r2SCAN+rVV10 run on HgAs2 (space group P-3m1) finished: shear modulus = 12 GPa, Young's modulus = 31 GPa
r2SCAN+U run on Ba3HgMn2(SO4)6 (space group P312) finished: shear modulus = 22 GPa, Young's modulus = 53 GPa
DFT-r2SCAN run on Chevrel-phase MgMo3Se4 (space group P-1) finished: shear modulus = 29 GPa, Young's modulus = 73 GPa
r2SCAN+U run on Mg3RuW4O16 (space group P-1) finished: shear modulus = 73 GPa, Young's modulus = 191 GPa
r2SCAN+rVV10 run on trigonal Bi2Ge2Te5 finished: shear modulus = 24 GPa, Young's modulus = 59 GPa
DFT-r2SCAN run on Ti3VC4 (space group Cmmm) finished: shear modulus = 207 GPa, Young's modulus = 498 GPa
r2SCAN+rVV10 run on BaBi2Ru8O24 (space group P21/m) finished: shear modulus = 42 GPa, Young's modulus = 110 GPa
DFT-r2SCAN run on β-lithium nitride (space group P63/mmc) finished: shear modulus = 50 GPa, Young's modulus = 122 GPa
DFT-r2SCAN run on hafnium titanate (space group I41md) finished: shear modulus = 108 GPa, Young's modulus = 280 GPa
DFT-PBEsol run on bixbyite-type aluminium oxide finished: shear modulus = 132 GPa, Young's modulus = 330 GPa; vs expt.: Al2O3 (phase not stated): shear modulus 148.2 GPa, Young's modulus 400 GPa (platelets)
DFT-r2SCAN run on Rh7PdZn6Te (space group P4mm) finished: shear modulus = 71 GPa, Young's modulus = 188 GPa
DFT-r2SCAN run on Sc5In7Sn8 (space group P4/m) finished: shear modulus = 13 GPa, Young's modulus = 36 GPa
DFT-r2SCAN run on Bi5Ga2O12 (space group C2/m) finished: shear modulus = 39 GPa, Young's modulus = 105 GPa
DFT-PBEsol run on Ta4W18AsP (space group P4mm) finished: shear modulus = 144 GPa, Young's modulus = 370 GPa
DFT-r2SCAN run on YPdGa (space group Pnma) finished: shear modulus = 27 GPa, Young's modulus = 74 GPa
DFT-r2SCAN run on V3OsBe8 (space group P3m1) finished: shear modulus = 172 GPa, Young's modulus = 398 GPa
DFT-r2SCAN run on KTlBa5Nb8O26 (space group Cm) finished: shear modulus = 25 GPa, Young's modulus = 67 GPa
DFT-r2SCAN run on Li5Zn2N3 (space group R3m) finished: shear modulus = 59 GPa, Young's modulus = 144 GPa
r2SCAN+rVV10 run on Ta9W (space group Cmmm) finished: shear modulus = 73 GPa, Young's modulus = 198 GPa
DFT-r2SCAN run on CaMo2As2 (space group P-6m2) finished: shear modulus = 21 GPa, Young's modulus = 57 GPa
r2SCAN+rVV10 run on π-tin(II) selenide (space group P213) finished: shear modulus = 15 GPa, Young's modulus = 38 GPa; vs expt.: SnSe (Pnma): Young's modulus 26.4 GPa (ultrasonic pulse echo); SnSe (α, Pnma): shear modulus 16 GPa
DFT-r2SCAN run on Ti3N4 (space group Pm-3m) finished: shear modulus = 158 GPa, Young's modulus = 397 GPa
r2SCAN+rVV10 run on Ba5PS3 (space group P2/m) finished: shear modulus = 11 GPa, Young's modulus = 28 GPa
r2SCAN+rVV10 run on K2Hf3Pd9As3P4 (space group P21/m) finished: shear modulus = 50 GPa, Young's modulus = 132 GPa